First-principles data

Q: What does r²SCAN with semicore states give for an O atom (bonded to 1 Ga and 2 Zn at 1.84 to 1.98 Å) in InGaZnO4 in the amorphous phase (pristine structure from quench run 4) (remark: such values missed their lab check; a learned potential made the glass)?
A: The ¹⁷O quadrupolar coupling constant C_Q is 4.12 MHz.